DFT results

We ran HSE06 on the (001) surface plane of BeP2 (P41212) (4.2-Å-thick slab) and found that its surface energy is 0.80 J/m².
We ran r²SCAN+rVV10 on the (100) surface plane of CrRh8 (I4/mmm) (8.0-Å-thick slab) and found that its surface energy is 3.05 J/m².
We ran HSE06 on the (100) surface of Li2AgAsS4 (I-42m) (8.3 Å film) and found that its surface energy is 0.47 J/m².
When the (100) surface plane of In3GaAl2N6 (C2) (14.9-Å-thick slab) is calculated with HSE06, the surface energy is 1.83 J/m².
When the (001) surface plane of PuSi (Pnma) (5.6-Å-thick slab) is calculated with PET-OMat-S (machine-learned potential), the surface energy is 1.24 J/m².
When the (110) surface plane of Mg2V2O7 (C2/m) (15.1-Å-thick slab) is calculated with PBEsol, the surface energy is 0.63 J/m².
We ran HISS on the (11-20) surface plane of MgLuAlO4 (R3m) (5.0-Å-thick slab) (remark: doubtful: it includes the strain energy of another functional's geometry) and found that its surface energy is 1.39 J/m².
We ran HSE06 on the (001) surface plane of Cr3C (Pnma) (11.2-Å-thick slab) (remark: doubtful: it includes the strain energy of another functional's geometry) and found that its surface energy is 2.98 J/m².
When the (010) surface plane of Zn2SeTe (Cm) (8.3-Å-thick slab) is calculated with HISS (remark: doubtful: it includes the strain energy of another functional's geometry), the surface energy is 0.33 J/m².
We ran PBEsol on the (10-10) surface plane of Ti3Co2Cu (P-3m1) (10.9-Å-thick slab) and found that its surface energy is 2.34 J/m².
When the (11-20) surface plane of MgScAu2 (P63/mmc) (11.3-Å-thick slab) is calculated with vdW-DF2 (remark: doubtful: it includes the strain energy of another functional's geometry), the surface energy is 1.06 J/m².
When the (11-20) surface plane of RbCaCl3 (R3c) (15.1-Å-thick slab) is calculated with BEEF-vdW (remark: doubtful: it includes the strain energy of another functional's geometry), the surface energy is 0.32 J/m².
We ran PBEsol on the (010) surface plane of PtNi2 (C2/m) (3.7-Å-thick slab) and found that its surface energy is 2.45 J/m².
When the (110) surface plane of Ba3Zn4Ge2 (C2/m) (4.1-Å-thick slab) is calculated with HISS (remark: doubtful: it includes the strain energy of another functional's geometry), the surface energy is 0.55 J/m².
We ran LDA on the (110) surface plane of NbPd2 (I4/mmm) (11.8-Å-thick slab) (remark: doubtful: it includes the strain energy of another functional's geometry) and found that its surface energy is 2.04 J/m².
We ran PBEsol on the (001) surface plane of IrCo (I41/amd) (9.3-Å-thick slab) (remark: doubtful) and found that its surface energy is 3.39 J/m².
We ran PBEsol on the (100) surface of YZrAs (P4/nmm) (6.1 Å film) and found that its surface energy is 1.57 J/m².
We ran HSE06 on the (110) surface plane of Pt3Cu2 (P4/m) (12.9-Å-thick slab) (remark: doubtful: it includes the strain energy of another functional's geometry) and found that its surface energy is 1.92 J/m².
We ran PET-OMAD-S (machine-learned potential) on the (100) surface plane of PtSn4 (P4/nbm) (9.7-Å-thick slab) and found that its surface energy is 0.84 J/m².
When the (100) surface plane of LaTi2Ga4 (I4/mmm) (13.7-Å-thick slab) is calculated with mBEEF (remark: doubtful: it includes the strain energy of another functional's geometry), the surface energy is 1.41 J/m².
We ran r²SCAN+SOC on the (11-20) surface of Ti2PtAgAl2 (P-6m2) (6.6 Å film) (remark: doubtful: it includes the strain energy of another functional's geometry) and found that its surface energy is 1.78 J/m².
We ran HISS on the (001) surface plane of HfZrCuSi4 (Cmcm) (5.5-Å-thick slab) (remark: doubtful: it includes the strain energy of another functional's geometry) and found that its surface energy is 2.05 J/m².
When the (111) surface plane of PuGe3 (Pm-3m) (4.8-Å-thick slab) is calculated with PBEsol+D3(BJ) (remark: not the ground state; doubtful: it includes the strain energy of another functional's geometry), the surface energy is 1.76 J/m².
We ran MEAM (force field) on the (0001) surface plane of Ni3Ti-type TiPt3 (15.7-Å-thick slab) and found that its surface energy is 2.21 J/m².